Computed values

HSE06 hybrid DFT gives the (11$\bar{2}$0) face of rhombohedral Pb$_3$CdS$_2$Se$_2$ (space group R$\bar{3}$m) (8.3 Å film) a surface formation energy of 0.18 J/m².
WC gives the (110) face of tetragonal Hf$_2$ZrNi (space group P4/mmm) (8.9 Å film) (remark: doubtful: it includes the strain energy of another functional's geometry) a surface formation energy of 1.95 J/m².
HSE06 hybrid DFT gives the (11$\bar{2}$0) face of rhombohedral InAu$_2$Sb (space group R$\bar{3}$m) (6.3 Å film) (remark: doubtful: it includes the strain energy of another functional's geometry) a surface formation energy of 0.62 J/m².
HSE06 hybrid DFT predicts that the (110) face of cubic NiAlP (space group F$\bar{4}$3m) (11.5 Å film) (remark: doubtful: it includes the strain energy of another functional's geometry) has a surface formation energy of 1.17 J/m².